Simulation summary

Crystal & Symmetry & System & Method & Remark & Resistivity from phonons at 300 K (in the basal plane) [μΩ cm] & Resistivity from phonons at 300 K (along c) [μΩ cm] & Electron-phonon coupling constant λ & Electrons' mean free path at 300 K [nm] \\
\hline
NbRu2Pt & P4/mmm & - & r2SCAN meta-GGA & - & 10.97 & 12.96 & 0.407 & 9.604 \\
Rh2NiInB & P4/mmm & - & DFT (PBEsol) & doubtful & 20.30 & 38.20 & 0.070 & 30.27 \\
SrCuAg & P-6m2, hexagonal & - & r2SCAN meta-GGA & - & 7.061 & 14.82 & 0.223 & 18.54 \\
LaRuRh2B & P4/mmm, tetragonal & at the lattice parameters of ScRuRh2B & DFT (PBEsol) & - & 13.85 & 10.84 & 0.319 & 11.41 \\
Ta3Ru & P4/mmm, tetragonal & - & DFT (PBEsol) & - & 6.933 & 11.05 & 0.215 & 16.96 \\
CdTi4SnC2 & P-6m2, hexagonal & - & r2SCAN meta-GGA & - & 12.04 & 89.38 & 0.178 & 11.79 \\
CaMgAu2Al & I-4m2, tetragonal & - & r2SCAN meta-GGA & - & 13.02 & 17.60 & 0.430 & 8.585 \\
TiVCu2Ge4 & P4mm & - & r2SCAN meta-GGA & - & 28.88 & 81.49 & 0.211 & 10.54 \\